DFT results

HSE06+D3(BJ) run on monoclinic Se2Te (#5) finished: calculated band gap = 1.2 eV